DFT results

With B3LYP, we obtain for CaSn<sub>3</sub>Te<sub>4</sub> [Pm-3m] (remark: doubtful: it includes the strain energy of another functional's geometry) an energy of mixing from SnTe and CaTe in the Fm-3m structure of -25.32 meV/atom.
Calculations on CaSnTe<sub>2</sub> [P4/mmm] with RPA@r2SCAN (remark: doubtful: it includes the strain energy of another functional's geometry) yield an energy of mixing from SnTe and CaTe in the Fm-3m structure of 9.400 meV/atom.